First-principles data

According to PBE0-D3(BJ)//ωB97X-D3(BJ), the pre-reactive complex for MoO2Br2 + cyclo-(NHSiH2NHSiH2) → MoO2(NHSiH2NHSiH2Br)Br (gas phase) (singlet; second reactant: a molecular model of a silazane ring of two Si; surface modeled: silicon nitride) (remark: not checked against measurements; a structure keeps a stray imaginary mode) has a ΔH(298 K) relative to separated reactants of -55.7 kJ mol⁻¹.